Calculations on Ba3 Bi2 O6 (space group I4/mmm) with DFT-r2SCAN yield a volume of 19.3 Å³ per atom. With DFT-HSE06, we obtain for Ba1 K5 P4 Ta1 (space group Cc) a calculated band gap of 1.90 eV.